Computed values

| crystal | space group | case | functional | result |
|---|---|---|---|---|
| (110) RhTa2Zr2 surface | I4/mmm, #139 | 7.0 Å film | vdW-DF-C09 | DOS within ~0.2 eV of EF 1.165 states/eV per atom |
| GeNiPd | P4/nmm, #129 | manganese replacing germanium, 1 in 8 | PBEsol | DOS within ~0.4 eV of EF 0.297 states/eV per atom; spin polarization near EF 17.20 %; total spin moment per cell 4.821 Bohr magnetons; largest atomic spin magnetic moment 3.794 Bohr magnetons |